Simulation summary

PtPb$_4$ (P4/nbm) was studied in DFT (r2SCAN), where its absorption cross section per unit volume of a small sphere in water from 400 to 700 nm equals 15 μm²/μm³ and its absorption cross section per unit volume of a small sphere in water from 700 to 1350 nm equals 2.9 μm²/μm³.
SrMg$_2$Zn$_2$Ge$_2$ (R$\bar{3}$m) was studied in DFT (r2SCAN), where its absorption cross section per unit volume of a small sphere in water from 400 to 700 nm equals 8.4 μm²/μm³ and its absorption cross section per unit volume of a small sphere in water from 700 to 1350 nm equals 3.7 μm²/μm³.
Within DFT (r2SCAN), C11b tungsten silicide is found to have an absorption cross section per unit volume of a small sphere in water from 400 to 700 nm of 3.2 μm²/μm³ and an absorption cross section per unit volume of a small sphere in water from 700 to 1350 nm of 1.2 μm²/μm³.
Ho$_2$Ni$_2$In (Cmmm) was studied in DFT (r2SCAN), where its absorption cross section per unit volume of a small sphere in water from 400 to 700 nm equals 19 μm²/μm³ and its absorption cross section per unit volume of a small sphere in water from 700 to 1350 nm equals 5.8 μm²/μm³.
HfZn$_2$Ga$_5$ (C2/m) was studied in DFT (r2SCAN), where its absorption cross section per unit volume of a small sphere in water from 400 to 700 nm equals 7.6 μm²/μm³ and its absorption cross section per unit volume of a small sphere in water from 700 to 1350 nm equals 3.0 μm²/μm³.
Within DFT (r2SCAN), Zr$_5$Fe$_4$Rh (P4/mmm) is found to have an absorption cross section per unit volume of a small sphere in water from 400 to 700 nm of 13 μm²/μm³ and an absorption cross section per unit volume of a small sphere in water from 700 to 1350 nm of 5.8 μm²/μm³.
LaYAgZn (P4mm) was studied in DFT (r2SCAN), where its absorption cross section per unit volume of a small sphere in water from 400 to 700 nm equals 22 μm²/μm³ and its absorption cross section per unit volume of a small sphere in water from 700 to 1350 nm equals 6.0 μm²/μm³.
BaY$_2$Se$_3$ (P$\bar{3}$m1) was studied in r2SCAN+rVV10, where its absorption cross section per unit volume of a small sphere in water from 400 to 700 nm equals 24 μm²/μm³ and its absorption cross section per unit volume of a small sphere in water from 700 to 1350 nm equals 25 μm²/μm³.
Within DFT (r2SCAN), Ti2SbN (P63/mmc) is found to have an absorption cross section per unit volume of a small sphere in water from 400 to 700 nm of 17 μm²/μm³ and an absorption cross section per unit volume of a small sphere in water from 700 to 1350 nm of 4.6 μm²/μm³.
Within DFT (r2SCAN), MgNi3Si2 (P63/mmc) is found to have an absorption cross section per unit volume of a small sphere in water from 400 to 700 nm of 20 μm²/μm³ and an absorption cross section per unit volume of a small sphere in water from 700 to 1350 nm of 6.1 μm²/μm³.
ZrNb4Mo (C2/m) was studied in DFT (r2SCAN), where its absorption cross section per unit volume of a small sphere in water from 400 to 700 nm equals 12 μm²/μm³ and its absorption cross section per unit volume of a small sphere in water from 700 to 1350 nm equals 3.8 μm²/μm³.
Within DFT (r2SCAN), V$_7$Si (I4/mmm) is found to have an absorption cross section per unit volume of a small sphere in water from 400 to 700 nm of 11 μm²/μm³ and an absorption cross section per unit volume of a small sphere in water from 700 to 1350 nm of 4.4 μm²/μm³.
Within DFT (r2SCAN), Na$_2$Cu$_2$S$_3$ (C2/m) is found to have an absorption cross section per unit volume of a small sphere in water from 400 to 700 nm of 10 μm²/μm³ and an absorption cross section per unit volume of a small sphere in water from 700 to 1350 nm of 16 μm²/μm³.
Within DFT (r2SCAN), Y$_4$ON$_3$ (Pm$\bar{3}$m) is found to have an absorption cross section per unit volume of a small sphere in water from 400 to 700 nm of 6.2 μm²/μm³ and an absorption cross section per unit volume of a small sphere in water from 700 to 1350 nm of 38 μm²/μm³.
Within DFT (r2SCAN), Nd2CdGe2 (P4/mbm) is found to have an absorption cross section per unit volume of a small sphere in water from 400 to 700 nm of 11 μm²/μm³ and an absorption cross section per unit volume of a small sphere in water from 700 to 1350 nm of 4.3 μm²/μm³.
Ba$_2$AgAu$_4$In$_3$ (P$\bar{4}$m2) was studied in DFT (r2SCAN), where its absorption cross section per unit volume of a small sphere in water from 400 to 700 nm equals 30 μm²/μm³ and its absorption cross section per unit volume of a small sphere in water from 700 to 1350 nm equals 5.0 μm²/μm³.
TaRhGa (P$\bar{6}$2m) was studied in DFT (r2SCAN), where its absorption cross section per unit volume of a small sphere in water from 400 to 700 nm equals 9.0 μm²/μm³ and its absorption cross section per unit volume of a small sphere in water from 700 to 1350 nm equals 3.1 μm²/μm³.
Within DFT (r2SCAN), Mo6SbS8 (R-3) is found to have an absorption cross section per unit volume of a small sphere in water from 400 to 700 nm of 8.1 μm²/μm³ and an absorption cross section per unit volume of a small sphere in water from 700 to 1350 nm of 5.4 μm²/μm³.
ordered CuGa$_{0.5}$Al$_{0.5}$ (Pmmn) was studied in DFT (r2SCAN), where its absorption cross section per unit volume of a small sphere in water from 400 to 700 nm equals 7.2 μm²/μm³ and its absorption cross section per unit volume of a small sphere in water from 700 to 1350 nm equals 3.1 μm²/μm³.
Sc$_2$Al (P6$_3$/mmc) was studied in DFT (r2SCAN), where its absorption cross section per unit volume of a small sphere in water from 400 to 700 nm equals 18 μm²/μm³ and its absorption cross section per unit volume of a small sphere in water from 700 to 1350 nm equals 5.7 μm²/μm³.
SrRhAl2 (Cmcm) was studied in DFT (r2SCAN), where its absorption cross section per unit volume of a small sphere in water from 400 to 700 nm equals 31 μm²/μm³ and its absorption cross section per unit volume of a small sphere in water from 700 to 1350 nm equals 6.1 μm²/μm³.
Within DFT (r2SCAN), Sr2In2Sn (C2/m) is found to have an absorption cross section per unit volume of a small sphere in water from 400 to 700 nm of 17 μm²/μm³ and an absorption cross section per unit volume of a small sphere in water from 700 to 1350 nm of 5.2 μm²/μm³.
YGa$_3$ (P6$_3$/mmc) was studied in DFT (r2SCAN), where its absorption cross section per unit volume of a small sphere in water from 400 to 700 nm equals 9.4 μm²/μm³ and its absorption cross section per unit volume of a small sphere in water from 700 to 1350 nm equals 2.9 μm²/μm³.
CaRhAl4 (Pmma) was studied in DFT (r2SCAN), where its absorption cross section per unit volume of a small sphere in water from 400 to 700 nm equals 11 μm²/μm³ and its absorption cross section per unit volume of a small sphere in water from 700 to 1350 nm equals 5.2 μm²/μm³.